Computed values

Pca2₁ ZrO2, film orientation (101), biaxial strain +1%, switching mode uniform, path via Pbcm with O through the cation planes
functional: r2SCAN+rVV10
mean anion–cation relative displacement: 0.715 Å
mean effective charge of an anion over its switching displacement: -2.03 e